At the r2SCAN level, Fe6Hf5Sc in Immm shows an interband ε2 (0.5 eV) of 1.8, an interband ε2 (0.75 eV) of 5.7, an interband ε2 (1 eV) of 16, an interband ε2 (1.25 eV) of 20, an interband ε2 (1.5 eV) of 21 and an interband ε2 (2 eV) of 27.
At the r2SCAN level, AuNScY2 in P4/mmm shows an interband ε2 (0.5 eV) of 20, an interband ε2 (0.75 eV) of 21, an interband ε2 (1 eV) of 18, an interband ε2 (1.25 eV) of 16, an interband ε2 (1.5 eV) of 13 and an interband ε2 (2 eV) of 13.
According to r2SCAN, In6Sn2Zn in C2/m has an interband ε2 (3 eV) of 5.4 and an interband ε2 (5 eV) of 1.1.
At the r2SCAN level, As5Ba2Cu6 in I4/mmm shows an interband ε2 (0.5 eV) of 46, an interband ε2 (0.75 eV) of 28, an interband ε2 (1 eV) of 16, an interband ε2 (1.25 eV) of 16, an interband ε2 (1.5 eV) of 7.8 and an interband ε2 (2 eV) of 5.3.
According to r2SCAN, Ag5Mg6Rh in Immm has an interband ε2 (3 eV) of 6.0 and an interband ε2 (5 eV) of 3.4.
At the r2SCAN level, Sc2HfS4 in Cmmm shows an interband ε2 (0.5 eV) of 7.0, an interband ε2 (0.75 eV) of 2.5, an interband ε2 (1 eV) of 5.2, an interband ε2 (1.25 eV) of 5.9, an interband ε2 (1.5 eV) of 3.9 and an interband ε2 (2 eV) of 1.6.
At the r2SCAN level, AgAu2Ca3 in P4/mmm shows an interband ε2 (0.5 eV) of 12, an interband ε2 (0.75 eV) of 4.5, an interband ε2 (1 eV) of 3.2, an interband ε2 (1.25 eV) of 3.4, an interband ε2 (1.5 eV) of 3.2 and an interband ε2 (2 eV) of 6.5.
According to r2SCAN, Sc2RhGa in P4/mmm has an interband ε2 (3 eV) of 12 and an interband ε2 (5 eV) of 11.